Computed values

## GaSb, (Vac_{Sb}–H_{i}) defect complex, charge 0, atom: Sb with 4 Ga at 2.61 to 2.69 Å, 4.4 Å from the defect
r2SCAN meta-GGA results
Sb Bader charge q (ground state): -0.31 e
change in Sb Bader charge relative to the perfect crystal: 0.00 e

## aqueous cleavage of the Si-O bond of Si(C(CH3)3)(CH3)2-OSiH3 (a cluster model of a silylated oxide or low-k film) by F⁻, microsolvated by 3 extra waters, 1 mol/L etchant, associative route
B3LYP-D4/C-PCM results
remark: this method missed its lab check
ΔG(lower → upper point) at T = 25 °C using the barrier-determining pair from ωB97M-V: 128.8 kJ/mol

## Ti2AlN [P63/mmc, no. 194], vacancy-assisted manganese migration, on the Al sublattice, in a pair with one Al vacancy
RPBE on r²SCAN geometries results
remark: not checked against measurements
impurity–vacancy binding energy (positive if attractive): -0.04 eV

## W [Im-3m, no. 229], ordered Zn-for-W substitution (1 per 16 W sites), charge-neutral W15Zn cell with Pm-3m symmetry, uniaxial tensile loading along [100], all other stress components relaxed to zero
r2SCAN meta-GGA results
true stress σ at a tensile strain of 1%: 3.76 GPa
true stress σ at a tensile strain of 2.5%: 8.88 GPa
true stress σ at a tensile strain of 5%: 16.2 GPa
true stress σ at a tensile strain of 7.5%: 21.4 GPa
true stress σ at a tensile strain of 10%: 24.2 GPa
true stress σ at a tensile strain of 12.5%: 25.5 GPa

## Ta at the Cu(001)/TiN(001) coincidence interface, solute occupying an Cu site 0.8 Å from the interface plane, one per 0.83 nm², surface cells matched 13:9, rotated by 33.7°, TiN strained 1.5% and 1.5%
r2SCAN meta-GGA results
remark: not checked against measurements; an idealized interface, with no sites tried inside the TiN
segregation energy relative to a substitutional site in bulk Cu (negative = favorable segregation): -1.39 eV

## 3C-SiC [F-43m], Be on C's site, charge +4, Be relaxed off the site, like an interstitial beside a vacancy
PBEsol (partly with r²SCAN force constants) + T-matrix results
remark: not checked against measurements; the defect's scattering is probably a little low; a charged defect's resonance can depend on the cell's size; from a small supercell, whose images affect the defect strongly
lowest resonance frequency in phonon scattering from the phase shifts, including broad resonances: 5.8 THz

## HfZrO4 [Pc, no. 7], N_{O}, initially on an O site coordinated by 2 Hf + 2 Zr (mean bond 2.19 Å), after trapping an electron on an O site with 2 Hf + 2 Zr (mean bond 2.19 Å), magnetic moment 0 μB for q = +5 and 1 μB for q = +4, q = +4 in its metastable geometry
HSE06 hybrid DFT results
remark: it has rearranged away from the named sites; one charge is never the lowest (negative U); an unsure charge correction; a lower structure may be missing; the host also self-traps holes; such energies were too low in their lab check
vertical luminescence energy for valence-band hole capture, initial defect charge +4: 2.53 eV
vertical photoionization energy for hole emission from charge state +5: 5.09 eV

## Al3Sc [Pm-3m], L12 structure, in tension along [210], other stresses relaxed
r2SCAN meta-GGA results
small-strain Young's modulus: 196 GPa

## a-InGaZnO (In:Ga:Zn = 10:1:1), O atom (of a hydroxyl; neighbours Zn at 2.00 Å (which has 5 O), In at 2.24 Å (6 O), In at 2.32 Å (6 O); H at 0.990 Å; 0.99 Å from the defect) at interstitial H (charge +1; as a hydroxyl; nearest metals Zn at 2.5 Å, In at 2.8 Å, In at 2.9 Å, In at 3.0 Å and In at 3.0 Å), smeared by 1 eV, energy axis anchored to the peak position measured for ZnO
r²SCAN with half a core hole results
remark: such values missed their lab check; a learned potential made the glass; the structure isn't a minimum in HSE06; includes a lasting rearrangement of the glass
E_onset (O K-edge, σ = 0.25 Mb): 533.28 eV
E_centroid (O K-edge XAS, 528–548 eV): 540.06 eV
O K-edge XANES peak energy (peak 1 of 2): 535.0 eV
hν at the 2nd of 2 O K-edge absorption maxima: 540.4 eV

## reaction Al(CH3CH(CH2)CH3)2(N(CH3)2)* → Al(CH3CH(CH2)CH3)2* + N(CH3)2* on Al-terminated D023-ZrAl3(110)
harmonic transition-state theory on optB88-vdW//rev-vdW-DF2 results
remark: the same calculation in rev-vdW-DF2 missed its lab check on barriers
log10 of the forward rate constant in s⁻¹ at 200 °C: 7.0
log10 of the forward rate constant in s⁻¹ at 300 °C: 8.1
log10 of the forward rate constant in s⁻¹ at 400 °C: 8.8
common logarithm of the rate constant of the back reaction in s⁻¹ per site, at 300 °C and unit coverages: 5.3
log10 of the reactive sticking probability at 300 °C: 0.0

## cleavage of the Sn–O bond in the tin-oxo resist model cluster Sn(CH3)(OH)2-OSn(OH)2CH3 by aqueous NH3, microsolvated by 3 extra waters, 1 mol/L etchant, metal binds the entering ligand first
ωB97M-V/C-PCM//B3LYP-D4 results
remark: this method missed its lab check; the change with temperature is unreliable; the metal has fewer neighbors than in many solids, so may react far more easily than its film; the metal may hold too few waters; ωB97M-V's barriers on metals are below measured ones; forms with a further bridge, which can be much lower, were left out
log10(k_Eyring/s⁻¹) per bond at 80 °C with 1 mol/L etchant: 8.8

## CuAu-I ordered InGaAs2 [P-4m2], Ta on Ga's site, In and Ga in alternate (001) planes (the real alloy is mostly random), charge +2, atom: Ga with 4 As at 2.46 to 2.56 Å, 4.2 Å from the defect
r2SCAN meta-GGA results
Ga Bader charge q (ground state): 0.68 e
change in Ga Bader charge relative to the perfect crystal: 0.00 e

## alpha-Al2O3, As_{O}, using elemental reference phases for the atomic chemical potentials
HSE06 hybrid DFT results
remark: not checked against measurements
formation energy E_f of the defect with charge +4 for a Fermi level at the top of the valence band: -1.47 eV

## bond cleavage in CH3OH* yielding CH3O* and H* on the (211) facet of Rh after preadsorption of 1.7 C5H4Et per nm², slab cell with a surface area of 1.78 nm²
harmonic transition-state theory on r²SCAN+rVV10//rev-vdW-DF2 results
remark: the same calculation in rev-vdW-DF2 missed its lab check on clean surfaces' barriers; the slab's lower magnetic state isn't used
log10 of the forward rate constant in s⁻¹ at 200 °C: 8.6
log10 of the forward rate constant in s⁻¹ at 300 °C: 9.3
log10 of the forward rate constant in s⁻¹ at 400 °C: 9.9
common logarithm of the rate constant of the back reaction in s⁻¹ per site, at 300 °C and unit coverages: 3.8

## carbon substituted for silicon near the interface of SiO2 with the (11-20) face of 4H-SiC, site in the amorphous SiO2 film, 0.6 Å off interface 2, bonds to 1 carbon and 3 oxygen
HISS results
remark: one site in one model; the same calculation in HSE06 missed its lab check
effective correlation energy U_eff at charge state +1: -0.04 eV

## amorphous HfO2 with 6.7 OH per nm², surface Hf atom (bonded to 6 O, and to N of the adsorbate; 1.4 Å below the adsorbate-free surface's top heavy atom) beside intact adsorbed Ta(NMe2)5, coverage 0.84 per nm²
PBEsol ΔSCF on r²SCAN+rVV10 geometries results
remark: its lab check passed, but had no case like this; one small patch, and a learned potential made the glass; a bond of the surface opens; less sure for a transition metal in a compound
Hf 4f7/2 binding energy shift relative to the substrate peak: 0.46 eV